- AuCu3 (I4/mmm, tetragonal): DFT (r2SCAN) lattice parameter a 3.742 Å, lattice parameter c 7.449 Å